Computed values

formula & symmetry & system & functional & remark & result \\
\hline
NbW3 & Immm, #71 & - & HSE & - & formation enthalpy -0.06 eV/atom \\
Mg2NiZn & Fm-3m & - & HSE & - & bulk modulus B0 72 GPa \\
KInO2 & R-3m, #166 & - & B3LYP & - & calculated minimum direct energy gap 4.000 eV \\
InAl3Sb4 & Pmm2 & -0.8% uniaxial strain along [100] & PBE0 & - & calculated Eg 2.15 eV \\
VSnSSe3 & Cm, #8 & - & rVV10 & doubtful: it relaxed to a cell whose proportions differ from the given one's by over 8% & electronic density of states near the Fermi level (within about 0.2 eV) 0.562 states/eV per atom; spin polarization near the Fermi level 72.58 %; Voigt–Reuss–Hill shear modulus 13.98 GPa; isotropic Young's modulus in the Voigt–Reuss–Hill (VRH) scheme 36.82 GPa; maximum local spin moment 1.248 μB; Poisson's ratio (Voigt–Reuss–Hill average) 0.317 \\
Al6P5As & P-4m2, #115 & -0.8% uniaxial strain along [001] & GGA-PBEsol & without LO-TO splitting & ω_max(Γ) 471 cm⁻¹ \\
ordered Ga0.2Al0.8N & Imm2, #44 & - & r²SCAN & - & V/N 10.6 Å^3/atom \\
WNbS2Se2 & P3m1, #156 & - & LDA & doubtful: it includes the strain energy of another functional's geometry & formation enthalpy -0.91 eV/atom \\